Computed values

When perovskite CrInO₃ is calculated with DFT (r2SCAN) (remark: not the ground state), the heat of formation is -2.09 eV/atom.